{"formula": "Ga1 Mg1 Sm1", "sg": "P-62m", "xc": "DFT-r2SCAN", "rigidity modulus [GPa]": 48.0, "elastic modulus [GPa]": 114, "ν": 0.19, "mass per unit volume [g/cm^3]": 5.77, "incompressibility K [GPa]": 61.7, "universal anisotropic index": 0.32}
{"formula": "C1 Mg23 Pr6", "sg": "Fm-3m", "xc": "DFT-r2SCAN", "rigidity modulus [GPa]": 25.6, "elastic modulus [GPa]": 63.9, "ν": 0.25, "mass per unit volume [g/cm^3]": 3.13, "incompressibility K [GPa]": 42.1, "universal anisotropic index": 0.85}
{"formula": "La2 Pd2 Y3", "sg": "C2/m", "xc": "DFT-r2SCAN", "rigidity modulus [GPa]": 20.2, "elastic modulus [GPa]": 53.0, "ν": 0.31, "mass per unit volume [g/cm^3]": 6.28, "incompressibility K [GPa]": 47.5, "universal anisotropic index": 0.17}
{"formula": "Al2 Ga1 Sc4 Zn1", "sg": "R-3m", "xc": "DFT-r2SCAN", "rigidity modulus [GPa]": 45.8, "elastic modulus [GPa]": 116, "ν": 0.26, "mass per unit volume [g/cm^3]": 4.05, "incompressibility K [GPa]": 81.8, "universal anisotropic index": 4.8}
{"formula": "O2 S1 Sc2", "sg": "P6_3/mmc", "xc": "DFT-r2SCAN", "rigidity modulus [GPa]": 74.9, "elastic modulus [GPa]": 193, "ν": 0.29, "mass per unit volume [g/cm^3]": 3.78, "incompressibility K [GPa]": 151, "universal anisotropic index": 0.10}
{"formula": "Nb1 Ru4 Ti5", "sg": "P4/mmm", "xc": "DFT-r2SCAN", "rigidity modulus [GPa]": 97.8, "elastic modulus [GPa]": 253, "ν": 0.29, "mass per unit volume [g/cm^3]": 8.14, "incompressibility K [GPa]": 201, "universal anisotropic index": 0.28}
{"formula": "ZrPd5Sb", "sg": "P4/mmm", "xc": "DFT-r2SCAN", "rigidity modulus [GPa]": 48.8, "elastic modulus [GPa]": 132, "ν": 0.35, "mass per unit volume [g/cm^3]": 10.1, "incompressibility K [GPa]": 151, "universal anisotropic index": 0.55}
{"formula": "Mn4 Sc1 Zr1", "sg": "F-43m", "xc": "DFT-r2SCAN", "rigidity modulus [GPa]": 76.2, "elastic modulus [GPa]": 170, "ν": 0.12, "mass per unit volume [g/cm^3]": 5.99, "incompressibility K [GPa]": 74.0, "universal anisotropic index": 0.07}